Task: estimate the r2SCAN0 result for Cu6V2S4TeSe3 in Cm, No. 8 (+0.5% biaxial strain in the (001) plane).
Answer: calculated smallest direct gap 2.644 eV